DFT results

Calculations on BaGa2Al2 (I4/mmm) with r2SCAN meta-GGA yield a ΔEf of -0.4 eV/atom.